DD-PBE0 run on one added water molecule (whole or as two hydroxyls) in amorphous In-Zn oxide (In:Zn = 2:1), at a site beside a void where it rests at charge 0 as two hydroxyls, with O bonded to Zn at 1.94 Å, In at 2.18 Å, Zn at 2.23 Å, and O bonded to Zn at 2.20 Å, In at 2.20 Å, In at 2.21 Å (remark: a learned potential made the glass; not checked against measurements, and a related check on crystals missed; one site in one model) finished: energy of the dissociated state (two OH groups) relative to the molecular state = -0.44 eV
HISS run on interstitial water molecule (undissociated or as an OH pair) in a-InGaZnO₄, at a site beside a void where it rests at charge 0 as two hydroxyls, with O bonded to Zn at 2.03 Å, Zn at 2.20 Å, In at 2.29 Å, and O bonded to In at 2.18 Å, In at 2.19 Å (remark: a learned potential made the glass; not checked against measurements, and a related check on crystals missed; one site in one model) finished: energy of the dissociated state (two OH groups) relative to the molecular state = -0.39 eV
DD-PBE0 run on one added water molecule (whole or as two hydroxyls) in amorphous In-Ga oxide (In:Ga = 3:1), void-adjacent site average (remark: a learned potential made the glass; not checked against measurements, and a related check on crystals missed) finished: energy of the dissociated state (two OH groups) relative to the molecular state = -0.64 eV
DD-PBE0 run on interstitial H2O (molecular or as 2 OH) in a-In-Ga-Zn-O with In:Ga:Zn = 5:1:3, at a site beside a void where it rests at charge 0 as two hydroxyls, with O bonded to In at 2.09 Å, In at 2.21 Å, and O bonded to Zn at 2.06 Å, In at 2.16 Å, In at 2.45 Å (remark: a learned potential made the glass; not checked against measurements, and a related check on crystals missed; one site in one model; includes a lasting rearrangement of the glass) finished: energy of the dissociated state (two OH groups) relative to the molecular state = -1.12 eV
r2SCAN run on one added water molecule (whole or as two hydroxyls) in amorphous In2O3, at a site beside a void where it rests at charge 0 as two hydroxyls, with O bonded to In at 2.14 Å, In at 2.21 Å, In at 2.64 Å, and O bonded to In at 2.25 Å, In at 2.29 Å, In at 2.30 Å (remark: a learned potential made the glass; not checked against measurements, and a related check on crystals missed; one site in one model; includes a lasting rearrangement of the glass) finished: energy of the dissociated state (two OH groups) relative to the molecular state = -1.00 eV
HSE06 (relaxed in HSE06) run on interstitial H2O (molecular or as 2 OH) in a-In-Ga-Zn-O with In:Ga:Zn = 3:1:2, at a site beside a void where it rests at charge 0 as two hydroxyls, with O bonded to Ga at 2.10 Å, In at 2.31 Å, In at 2.42 Å, and O bonded to Ga at 1.93 Å, In at 2.12 Å, Zn at 2.40 Å (remark: a learned potential made the glass; not checked against measurements, and a related check on crystals missed; one site in one model; includes a lasting rearrangement of the glass) finished: energy of the dissociated state (two OH groups) relative to the molecular state = -0.82 eV
HSE06 run on one added water molecule (whole or as two hydroxyls) in amorphous In-Ga-Zn oxide (In:Ga:Zn = 2:1:3), at a site beside a void where it rests at charge 0 as two hydroxyls, with O bonded to Zn at 2.03 Å, Zn at 2.23 Å, In at 2.27 Å, and O bonded to Ga at 1.89 Å, Zn at 1.99 Å, Zn at 2.20 Å (remark: a learned potential made the glass; not checked against measurements, and a related check on crystals missed; one site in one model; includes a lasting rearrangement of the glass) finished: energy of the dissociated state (two OH groups) relative to the molecular state = -1.71 eV
HSE06 run on interstitial H2O (molecular or as 2 OH) in a-In-Ga-Zn-O with In:Ga:Zn = 1:2:1, at a site beside a void where it rests at charge 0 as two hydroxyls, with O bonded to Ga at 1.94 Å, Zn at 2.23 Å, In at 2.29 Å, and O bonded to Ga at 2.10 Å, Ga at 2.13 Å, Zn at 2.44 Å (remark: a learned potential made the glass; not checked against measurements, and a related check on crystals missed; one site in one model) finished: energy of the dissociated state (two OH groups) relative to the molecular state = -0.04 eV
HISS run on interstitial H2O (molecular or as 2 OH) in a-In-Ga-Zn-O with In:Ga:Zn = 3:1:1, void-adjacent site average (remark: a learned potential made the glass; not checked against measurements, and a related check on crystals missed) finished: energy of the dissociated state (two OH groups) relative to the molecular state = -0.61 eV
HSE06 run on interstitial H2O (molecular or as 2 OH) in a-In-Ga-Zn-O with In:Ga:Zn = 4:1:1, at a site beside a void where it rests at charge 0 as two hydroxyls, with O bonded to Ga at 2.04 Å, In at 2.34 Å, In at 2.38 Å, and O bonded to In at 2.21 Å, In at 2.24 Å, In at 2.28 Å (remark: a learned potential made the glass; not checked against measurements, and a related check on crystals missed; one site in one model) finished: energy of the dissociated state (two OH groups) relative to the molecular state = -0.72 eV
HSE06 (relaxed in HSE06) run on interstitial H2O (molecular or as 2 OH) in a-In-Ga-Zn-O with In:Ga:Zn = 1:1:2, at a site beside a void where it rests at charge 0 as two hydroxyls, with O bonded to Ga at 1.89 Å, Zn at 2.05 Å, and O bonded to Ga at 1.91 Å, In at 2.11 Å (remark: a learned potential made the glass; not checked against measurements, and a related check on crystals missed; one site in one model; includes a lasting rearrangement of the glass) finished: energy of the dissociated state (two OH groups) relative to the molecular state = -0.25 eV
HSE06 run on interstitial H2O (molecular or as 2 OH) in a-In-Ga-Zn-O with In:Ga:Zn = 3:2:1, at a site beside a void where it rests at charge 0 as two hydroxyls, with O bonded to Zn at 2.08 Å, In at 2.13 Å, In at 2.25 Å, and O bonded to In at 2.13 Å, In at 2.46 Å (remark: a learned potential made the glass; not checked against measurements, and a related check on crystals missed; one site in one model) finished: energy of the dissociated state (two OH groups) relative to the molecular state = 0.02 eV
HSE06 (relaxed in HSE06) run on interstitial H2O (molecular or as 2 OH) in a-In-Ga-Zn-O with In:Ga:Zn = 2:1:2, at a site beside a void where it rests at charge 0 as two hydroxyls, with O bonded to Zn at 1.90 Å, In at 2.18 Å, and O bonded to Zn at 2.06 Å, Zn at 2.16 Å, Zn at 2.22 Å (remark: a learned potential made the glass; not checked against measurements, and a related check on crystals missed; one site in one model; includes a lasting rearrangement of the glass) finished: energy of the dissociated state (two OH groups) relative to the molecular state = -0.20 eV
HSE06 run on one added water molecule (whole or as two hydroxyls) in amorphous Ga-Zn oxide (Ga:Zn = 2:1), at a site beside a void where it rests at charge 0 as a whole molecule, with O bonded to Zn at 2.14 Å (remark: a learned potential made the glass; not checked against measurements, and a related check on crystals missed; one site in one model; includes a lasting rearrangement of the glass) finished: energy of the dissociated state (two OH groups) relative to the molecular state = -0.01 eV
r2SCAN run on interstitial H2O (molecular or as 2 OH) in a-In-Ga-Zn-O with In:Ga:Zn = 5:1:6, at a site beside a void where it rests at charge 0 as two hydroxyls, with O bonded to Zn at 2.06 Å, In at 2.23 Å, In at 2.42 Å, and O bonded to Zn at 1.93 Å, Zn at 1.98 Å, Zn at 2.13 Å (remark: a learned potential made the glass; not checked against measurements, and a related check on crystals missed; one site in one model) finished: energy of the dissociated state (two OH groups) relative to the molecular state = -1.04 eV
HSE06 run on one added water molecule (whole or as two hydroxyls) in amorphous In-Ga-Zn oxide (In:Ga:Zn = 2:1:1), at a site beside a void where it rests at charge 0 as two hydroxyls, with O bonded to Ga at 1.86 Å, Zn at 1.95 Å, and O bonded to Ga at 2.03 Å, Zn at 2.05 Å, In at 2.21 Å (remark: a learned potential made the glass; not checked against measurements, and a related check on crystals missed; one site in one model) finished: energy of the dissociated state (two OH groups) relative to the molecular state = -0.65 eV
HISS run on one added water molecule (whole or as two hydroxyls) in amorphous Ga-Zn oxide (Ga:Zn = 1:5), at a site beside a void where it rests at charge 0 as two hydroxyls, with O bonded to Zn at 2.01 Å, Zn at 2.05 Å, Zn at 2.09 Å, and O bonded to Ga at 1.94 Å, Zn at 2.07 Å, Zn at 2.12 Å (remark: a learned potential made the glass; not checked against measurements, and a related check on crystals missed; one site in one model; includes a lasting rearrangement of the glass) finished: energy of the dissociated state (two OH groups) relative to the molecular state = -0.40 eV
r2SCAN run on one added water molecule (whole or as two hydroxyls) in amorphous In-Zn oxide (In:Zn = 1:1), at a site beside a void where it rests at charge 0 as two hydroxyls, with O bonded to In at 2.12 Å, Zn at 2.16 Å, Zn at 2.29 Å, and O bonded to Zn at 2.04 Å, In at 2.29 Å, In at 2.33 Å (remark: a learned potential made the glass; not checked against measurements, and a related check on crystals missed; one site in one model; includes a lasting rearrangement of the glass) finished: energy of the dissociated state (two OH groups) relative to the molecular state = -0.56 eV
DD-PBE0 run on interstitial H2O (molecular or as 2 OH) in a-In-Ga-Zn-O with In:Ga:Zn = 1:4:1, at a site beside a void where it rests at charge 0 as two hydroxyls, with O bonded to Ga at 1.90 Å, Zn at 2.08 Å, In at 2.38 Å, and O bonded to Zn at 1.96 Å, Zn at 2.11 Å, In at 2.28 Å (remark: a learned potential made the glass; not checked against measurements, and a related check on crystals missed; one site in one model; includes a lasting rearrangement of the glass) finished: energy of the dissociated state (two OH groups) relative to the molecular state = -0.13 eV
r2SCAN run on interstitial H2O (molecular or as 2 OH) in a-In-Ga-Zn-O with In:Ga:Zn = 1:1:4, at a site beside a void where it rests at charge 0 as two hydroxyls, with O bonded to Zn at 2.06 Å, Zn at 2.07 Å, Zn at 2.14 Å, and O bonded to Ga at 2.02 Å, Zn at 2.03 Å, Zn at 2.24 Å (remark: a learned potential made the glass; not checked against measurements, and a related check on crystals missed; one site in one model) finished: energy of the dissociated state (two OH groups) relative to the molecular state = -0.52 eV
HSE06 run on interstitial H2O (molecular or as 2 OH) in a-In-Ga-Zn-O with In:Ga:Zn = 1:3:2, at a site beside a void where it rests at charge 0 as two hydroxyls, with O bonded to Ga at 1.81 Å, Zn at 1.97 Å, and O bonded to Ga at 1.91 Å, Ga at 2.05 Å, Zn at 2.24 Å (remark: a learned potential made the glass; not checked against measurements, and a related check on crystals missed; one site in one model) finished: energy of the dissociated state (two OH groups) relative to the molecular state = -0.25 eV
HSE06 run on interstitial H2O (molecular or as 2 OH) in a-In-Ga-Zn-O with In:Ga:Zn = 1:3:6, at a site beside a void where it rests at charge 0 as two hydroxyls, with O bonded to Zn at 1.95 Å, Zn at 1.99 Å, Ga at 2.29 Å, and O bonded to Zn at 1.95 Å, Zn at 2.02 Å (remark: a learned potential made the glass; not checked against measurements, and a related check on crystals missed; one site in one model) finished: energy of the dissociated state (two OH groups) relative to the molecular state = -0.01 eV
HSE06 run on one added water molecule (whole or as two hydroxyls) in amorphous In-Ga-Zn oxide (In:Ga:Zn = 2:3:1), at a site beside a void where it rests at charge 0 as two hydroxyls, with O bonded to Zn at 2.03 Å, In at 2.17 Å, In at 2.49 Å, and O bonded to Zn at 2.00 Å, In at 2.18 Å, In at 2.29 Å (remark: a learned potential made the glass; not checked against measurements, and a related check on crystals missed; one site in one model) finished: energy of the dissociated state (two OH groups) relative to the molecular state = -0.73 eV
HSE06 run on one added water molecule (whole or as two hydroxyls) in amorphous In-Zn oxide (In:Zn = 5:1), at a site beside a void where it rests at charge 0 as two hydroxyls, with O bonded to In at 2.23 Å, In at 2.32 Å, In at 2.50 Å, and O bonded to In at 2.14 Å, In at 2.31 Å, In at 2.41 Å (remark: a learned potential made the glass; not checked against measurements, and a related check on crystals missed; one site in one model) finished: energy of the dissociated state (two OH groups) relative to the molecular state = -0.34 eV